DFT results

We ran r²SCAN on SmBi2O4Cl (P4/mmm) and found that its electron density-of-states effective mass is 0.31 m₀, its effective conduction band density of states (300 K) is 4.3e+18 cm⁻³, its energy distance from the lowest conduction band to the next is 2.27 eV, its effective mass (holes) is 1.1 m₀, its DOS effective mass m*_DOS (holes) is 2.2 m₀ and its valence band effective density of states N_v at 300 K is 8.1e+19 cm⁻³. We ran r2SCAN+rVV10 on SrMgCl4 (I41/a) and found that its modulus of the magnesium nuclear quadrupole coupling e²Qq/h is 4.17 MHz, its highest NQR transition frequency for Mg is 1.25 MHz, its V_zz(Cl) is 5.72 ×10²¹ V/m², its quadrupole asymmetry parameter for chlorine is 0.74, its modulus of the chlorine nuclear quadrupole coupling e²Qq/h is 11.3 MHz and its highest NQR transition frequency for Cl is 6.14 MHz. We ran r²SCAN on Sr2Zn3O5 (Immm) and found that its G is 58.0 GPa, its Young's modulus is 150 GPa, its Poisson coefficient is 0.30, its theoretical density is 5.80 g/cm3, its bulk modulus B is 119 GPa and its universal elastic anisotropy index is 0.81. When LaPd2AlSn (P4/nmm) is calculated with r²SCAN, the average atomic basin volume of lanthanum from Bader analysis is 22.6 Å^3, the average atomic basin volume of palladium from Bader analysis is 25.8 Å^3, the average atomic basin volume of aluminum from Bader analysis is 9.4 Å^3 and the average atomic basin volume of tin from Bader analysis is 22.5 Å^3. We ran r2SCAN+U on CoInGaO4 (Imma) and found that its T_CW is -20 K. When LaAu12Al6 (R-3m) is calculated with r²SCAN, the average atomic basin volume of lanthanum from Bader analysis is 23.4 Å^3, the average atomic basin volume of gold from Bader analysis is 24.1 Å^3 and the average atomic basin volume of aluminum from Bader analysis is 7.0 Å^3. We ran HSE on Ca3GaSn3 (C2/m) and found that its theoretical band gap E_g is 0.00 eV. When Ba2CrTiSe6 (P-3m1) is calculated with r2SCAN+rVV10, the ρλ figure of merit along the worst transport axis is 50.6 ×10⁻¹⁶ Ω m². We ran r²SCAN on K2RhO3 (P6_3/mcm) and found that its electron density-of-states effective mass is 21 m₀, its effective conduction band density of states (300 K) is 2.5e+21 cm⁻³, its ΔE to next CB (same spin) is 0.00 eV, its effective mass (holes) is 7.7 m₀, its DOS effective mass m*_DOS (holes) is 24 m₀ and its valence band effective density of states N_v at 300 K is 3e+21 cm⁻³. When CaBi2F11 (Ibam) is calculated with r²SCAN, the T_vis of a 10 nm film is 98 %, the width of the hyperbolic region is 0.36 eV and the average interband ε₂ between 800 and 2500 nm is 1.2. When C8H24FeGe4N2S10 (I-4) is calculated with r2SCAN+rVV10, the band gap pressure coefficient is -10.5 meV/GPa, the theoretical hydrostatic deformation potential of the gap (dE_g/dlnV) is 0.20 eV, the theoretical derivative of the smallest direct gap with respect to ln V is 0.37 eV, the volume dependence of the magnetic moment, ∂ln m/∂ln V is 0.02 and the bulk modulus B is 19.0 GPa. We ran r²SCAN on Ag2SbBS4 (Pmn2_1) and found that its S 3p electron count per atom (filled states) is 4.6 and its occupied S 3p band centre relative to the VBM is -3.31 eV. When MgV2Rh3Sb3 (Cc) is calculated with r²SCAN, the V_zz(Mg) is -0.27 ×10²¹ V/m², the quadrupole asymmetry parameter for magnesium is 0.56, the modulus of the magnesium nuclear quadrupole coupling e²Qq/h is 1.28 MHz and the highest NQR transition frequency for Mg is 0.364 MHz. We ran r2SCAN+rVV10 on AgInSn2Br6 (R3) and found that its electron effective mass m* is 0.77 m₀. We ran r2SCAN+U+rVV10 shifted to the HSE06 gap on Ni(NH3)2Cl2 (C2/m) and found that its refractive index at 589 nm in a direction 8° from the a axis is 1.70, its RI at 589 nm (along b) is 1.77 and its refractive index at 589 nm nearly normal to the ab plane is 1.79. When LaMnC (P-1) is calculated with r²SCAN, the net magnetization is 0.00 Bohr magnetons per atom. We ran r²SCAN on Ni2CuB2 (P4/mbm) and found that its average interband ε₂ between 800 and 2500 nm is 29. We ran r2SCAN+rVV10 on Zr3TeI7 (P3m1) and found that its average atomic basin volume of zirconium from Bader analysis is 16.0 Å^3, its average atomic basin volume of tellurium from Bader analysis is 40.7 Å^3 and its average atomic basin volume of iodine from Bader analysis is 43.4 Å^3. We ran r²SCAN on LiInRh4O8 (F-43m) and found that its V_zz(Li) is 0.00 ×10²¹ V/m², its V_zz(In) is 0.00 ×10²¹ V/m², its V_zz(Rh) is -2.14 ×10²¹ V/m² and its quadrupole asymmetry parameter for rhodium is 0.00. When K2MgSiTe4 (I-42m) is calculated with r2SCAN+rVV10, the occupied Te 5p band centre relative to the VBM is -1.56 eV. We ran r²SCAN on Mg6PdZn5 (P2/m) and found that its Pd 4d projected DOS at the Fermi level (states/eV per Pd atom) is 0.11 and its Zn 3d projected DOS at the Fermi level (states/eV per Zn atom) is 0.004. When AgSeS (R3m) is calculated with r²SCAN, the T_vis of a 10 nm film is 73 %, the width of the hyperbolic region is 0.00 eV and the average interband ε₂ between 800 and 2500 nm is 5.3. When C12H12AgN3O5 (P-1) is calculated with r2SCAN+rVV10 shifted to the HSE06 gap, the static index of refraction (electronic only) is 1.79, the clamped-ion dielectric permittivity ε(∞) is 3.22, the refractive index n (λ = 589 nm) is 1.85, the zero-frequency electronic birefringence Δn(0) is 0.264, the birefringence value (Δn) at λ = 589 nm is 0.314 and the V-number is 18. We ran r²SCAN on Fr3AuSn4 (Pmmn) and found that its theoretical band gap E_g is 0.94 eV.